DFT results

ordered FrBa$_{0.5}$Sr$_{0.5}$F$_{3}$ (space group Fm$\bar{3}$m, #225)
functional: HSE06
volume per atom: 24.3 Å³/atom